First-principles data

- ordered Zn0.5Hg0.5Se0.125S0.125Te0.75 (Cm, monoclinic): PET-OMAD-S (machine-learned potential) frequency of the highest optical mode at Γ in the computed cell 290.6 cm-1, excess enthalpy over a mechanical mixture of R3m Zn2Hg2STe3 and R3m Zn2Hg2SeTe3 -0.365 meV per atom
- Zn4SrO5 (C2/m, monoclinic): MACE-MPA-0 (machine-learned potential) frequency of the highest optical mode at Γ in the computed cell 518.7 cm-1
- SnCs2Br2Cl2I2 (Fmmm, orthorhombic): PBEsol frequency of the highest optical mode at Γ in the computed cell 270.7 cm-1, excess enthalpy over a mechanical mixture of I4/mmm Cs2SnBr4I2 and I4/mmm Cs2SnCl4I2 2.517 meV per atom
- ordered Hf0.75Zr0.25Cl2 (Cm, monoclinic): rVV10 frequency of the highest optical mode at Γ in the computed cell 313.2 cm-1, excess enthalpy over a mechanical mixture of Fmm2 ZrCl2 and Fmm2 HfCl2 0.121 meV per atom
- Cs2Sr4BiSbO10 (C2/m): vdW-DF3-opt1 frequency of the highest optical mode at Γ in the computed cell 668.0 cm-1, excess enthalpy over a mechanical mixture of Immm CsSr2BiO5 and Immm CsSr2SbO5 0.209 meV per atom
- ordered K2Na0.75Li0.25P (Imm2, orthorhombic): PET-OMat-S+D3(BJ) (machine-learned potential) frequency of the highest optical mode at Γ in the computed cell 277.1 cm-1, excess enthalpy over a mechanical mixture of P63/mmc K2NaP and P63/mmc K2LiP 5.992 meV per atom
- ordered Cs0.75K0.25VN2 (P-4m2, tetragonal): MACE-MPA-0 (machine-learned potential) frequency of the highest optical mode at Γ in the computed cell 941.3 cm-1, excess enthalpy over a mechanical mixture of Fd-3m CsVN2 and Fd-3m KVN2 2.593 meV per atom
- VNbIn2O8 (I-4, tetragonal): MACE-MPA-0 (machine-learned potential) frequency of the highest optical mode at Γ in the computed cell 789.0 cm-1
- Bi2Au2O2SeS (Imma, orthorhombic): SevenNet-l3i5 (machine-learned potential) frequency of the highest optical mode at Γ in the computed cell 433.9 cm-1, excess enthalpy over a mechanical mixture of Cmme AuBiOS and Cmme AuBiOSe 6.736 meV per atom
- Cd2Pb3Sn3S8 (Pmm2): PET-OMat-S (machine-learned potential) frequency of the highest optical mode at Γ in the computed cell 246.9 cm-1, excess enthalpy over a mechanical mixture of Pmm2 Pb5Sn3S8 and Pmm2 Cd5Sn3S8 16.66 meV per atom
- ordered CsBa0.5Sr0.5TeF (P4mm, tetragonal): r2SCAN frequency of the highest optical mode at Γ in the computed cell 236.5 cm-1
- Sn4CaO9 (C2, monoclinic): rigid-ion Morse (force field) (remark: doubtful: it relaxed to a cell whose proportions differ from the given one's by over 8%) frequency of the highest optical mode at Γ in the computed cell 865.5 cm-1
- ordered InSbTe0.5S2.5 (Cm, monoclinic): rVV10 frequency of the highest optical mode at Γ in the computed cell 270.6 cm-1, excess enthalpy over a mechanical mixture of P3m1 InSbS3 and P3m1 InSbTe3 48.49 meV per atom
- ordered Cd0.75Zn0.25S0.25Te0.5Se0.25 (Pm, monoclinic): PET-OMat-S+D3(BJ) (machine-learned potential) frequency of the highest optical mode at Γ in the computed cell 248.9 cm-1, excess enthalpy over a mechanical mixture of Amm2 Cd3ZnSTe3 and Amm2 Cd3ZnSSe3 17.58 meV per atom
- K2YScTe8 (P422): LDA frequency of the highest optical mode at Γ in the computed cell 198.9 cm-1, excess enthalpy over a mechanical mixture of P4/nbm KScTe4 and P4/nbm KYTe4 0.379 meV per atom
- AuAgY2Ba2Te6 (Amm2, orthorhombic): PET-OMat-S (machine-learned potential) frequency of the highest optical mode at Γ in the computed cell 154.6 cm-1, excess enthalpy over a mechanical mixture of Cmcm BaYAgTe3 and Cmcm BaYAuTe3 -0.261 meV per atom
- CuKCsBrCl6 (I-4m2, tetragonal): MACE-MPA-0 (machine-learned potential) frequency of the highest optical mode at Γ in the computed cell 346.4 cm-1
- ordered LaPdAl0.5Ga1.5Ge (C2, monoclinic): SevenNet-0 (machine-learned potential) frequency of the highest optical mode at Γ in the computed cell 287.4 cm-1, excess enthalpy over a mechanical mixture of Imm2 LaPdGa2Ge and Imm2 LaPdAl2Ge -5.566 meV per atom
- As4O2Se3S (Cm, monoclinic): SevenNet-0+D3(BJ) (machine-learned potential) frequency of the highest optical mode at Γ in the computed cell 604.3 cm-1
- TaKCsBr4I2 (I-4m2, tetragonal): PET-MAD-S 1.6 (machine-learned potential) frequency of the highest optical mode at Γ in the computed cell 205.3 cm-1
- NiCo3Ti4 (Amm2, orthorhombic): SevenNet-0 (machine-learned potential) frequency of the highest optical mode at Γ in the computed cell 256.1 cm-1
- CsKHgTe (P4222): MACE-MPA-0 (machine-learned potential) frequency of the highest optical mode at Γ in the computed cell 127.4 cm-1
- ZnInLaTeSe2 (Pm, monoclinic): Hartree-Fock frequency of the highest optical mode at Γ in the computed cell 208.1 cm-1
- AlCdZn2Pt4 (Amm2, orthorhombic): PBEsol frequency of the highest optical mode at Γ in the computed cell 297.9 cm-1, excess enthalpy over a mechanical mixture of I4/mmm Pt4Zn3Al and I4/mmm Pt4Cd3Al 37.60 meV per atom